DFT results

Crystal	Theory	Remark	n-type Schottky barrier height [eV]	p-type Schottky barrier height [eV]
calcium contact to c-BN(001)	r2SCAN with HSE06 band edges	this method failed its lab check	3.79	2.00
Re on AlN(0001)	r2SCAN with HSE06 band edges	this method failed its lab check	2.94	2.67